{"formula": "RuThAsN", "sg": "P4/nmm", "xc": "r2SCAN meta-GGA", "total magnetic moment per atom [Bohr magnetons per atom]": 0.00}